Simulation summary

At the ωB97M-V/SMD//B3LYP-D4 with no outer waters level, the uncharged aqueous species [Hf(H2PO2)(OH)3(H2O)2] (distorted octahedral, singlet, ligand bound by 1 O; ligand, in any protonation state: hypophosphite) shows a Hf–O(ligand) WBI of 0.52, a smallest Wiberg bond order among the Hf–OH bonds of 0.82, a Hf–OH Wiberg bond order (highest value) of 0.85, a minimum Hf–water Wiberg bond order of 0.29 and a maximum hafnium–water bond order (Wiberg) of 0.32.